Simulation summary

When a C atom (bonded to 3 H and C; one of 2 alike) of intact adsorbed AlMe2(OiPr) on bare Cu(111) (coverage 0.67 per nm²) is calculated with PBEsol ΔSCF on r2SCAN+rVV10 geometries (remark: its lab check passed, but had no case like this), the C 1s BE (vs. E_F, one-point calibration to experiment) is 284.27 eV.
When the product complex of the gas-phase protolysis MgCp2 + HCOOH → Mg(HCOO)Cp + CpH (calculated as a singlet) is calculated with ωB97X-D3(BJ), the Mg-C bond length (bond that breaks during the reaction) is 2.79 Å, the Mayer bond order of the Mg–C bond broken in the reaction is 0.23, the H-O bond length (bond that breaks during the reaction) is 2.61 Å, the Mayer bond order of the H–O bond broken in the reaction is 0.00, the Mg-O internuclear distance for the bond formed in going from reactants to products is 2.05 Å and the magnesium-oxygen bond order from Mayer analysis for the bond that the reaction forms is 0.89.
When gaseous WH2Cl3 (name: trichlorodihydridotungsten) is calculated with binary-encounter-Bethe (BEB) theory on G0W0 levels//ωB97X-D3(BJ) (remark: not checked against measurements; a structure keeps a stray imaginary mode), the k_iz (Maxwellian, T_e = 2 eV) is 4e-16 m³/s, the k_iz (Maxwellian, T_e = 3 eV) is 3.4e-15 m³/s, the k_iz (Maxwellian, T_e = 5 eV) is 2.3e-14 m³/s and the k_iz (Maxwellian, T_e = 10 eV) is 1.2e-13 m³/s.
We ran r2SCAN+rVV10 on the band of the Si-O stretch of OH bonded to Si (mixed with the motion of the slab's own bonds; one mode per cell) at the reacting site before the step La-O-H* + Hf(NMe2)4 → La-O-Hf(NMe2)3* + HNMe2 (earlier: LaCp3 binds at O-H and loses Cp as CpH, then H2O replaces the grafted group's Cp with OH, releasing CpH (twice)) on α-cristobalite SiO2(101) with 4.9 single silanols per nm² (1.6 nm² cell) (remark: other bonds also changed, which the equation doesn't show) and found that its mean bond distance of the stretching bonds is 1.617 Å, its longitudinal Cartesian force constant between the bonded atoms is 28.8 eV/Å² and its assigned motion's contribution to the vibrational band is 70 %.
We ran HSE06 on S on C's site next to vanadium (V, which isn't a vacancy) on Si's site in 4H-SiC (P63mc) (4H polytype, charge 0, spin 3/2, on the quasi-cubic site of C and the quasi-cubic site of Si, about Cs symmetry, nucleus: Si with 4 C at 1.83 to 1.93 Å, 2.68 Å from the atom with the most spin) and found that its atomic spin population (Voronoi partitioning) is 0.032 electrons, its s-projected spin magnetization within the atom's PAW sphere is 0.002 electrons, its p-projected spin magnetization within the atom's PAW sphere is 0.002 electrons and its integrated d spin density inside the atomic PAW sphere is 0.009 electrons.
We ran binary-encounter-Bethe (BEB) theory on G0W0 levels//ωB97X-D3(BJ) on gaseous [ZnCl2]2 (name: zinc dichloride dimer) (remark: not checked against measurements) and found that its k_iz (Maxwellian, T_e = 2 eV) is 2.6e-16 m³/s, its k_iz (Maxwellian, T_e = 3 eV) is 2.7e-15 m³/s, its k_iz (Maxwellian, T_e = 5 eV) is 2e-14 m³/s and its k_iz (Maxwellian, T_e = 10 eV) is 1.1e-13 m³/s.
When the reaction O-H* + O-Sn(iPr)(NMe2)2* → (O)2Sn(iPr)(NMe2)* + HNMe2 (later ligand exchange; following O-H* + Sn(iPr)(NMe2)3 → O-Sn(iPr)(NMe2)2* + HNMe2; the grafted Sn is bonded to one O of the surface) on hydroxylated (110) face of rutile SnO2 with 4.7 terminal OH and 4.7 bridging OH per nm² (surface supercell of 1.29 nm²) is calculated with HSE06-D3(BJ)//r2SCAN+rVV10 (remark: not checked against measurements; sensitive to the slab's thickness), the net reaction energy to the desorbed, separated products is 0.26 eV, the surface reaction energy excluding product desorption is -0.63 eV and the desorption energy of the volatile product is 0.90 eV.
We ran optB88-vdW//rev-vdW-DF2 on adsorbed N2O on Me-amd-precovered (3.1 nm⁻²) Ru(0001) (1.59 nm² cell, Me-amd: N,N'-dimethylacetamidinate) (remark: a rough estimate, and no saddle) and found that its E_barrier for adlayer penetration, from the gas phase is 0.26 eV.